Calculated properties

Within r2SCAN + SOC, p-type conduction in LaAlTeO$_6$ (P$\bar{3}$1c) is found to have an absolute Seebeck coefficient S(T = 300 K) at doping level N = 1e+18 cm⁻³ of 773 uV/K, an absolute Seebeck coefficient S(T = 300 K) at doping level N = 1e+19 cm⁻³ of 575 uV/K, an absolute Seebeck coefficient S(T = 300 K) at doping level N = 1e+20 cm⁻³ of 376 uV/K and an absolute Seebeck coefficient S(T = 300 K) at doping level N = 1e+21 cm⁻³ of 177 uV/K.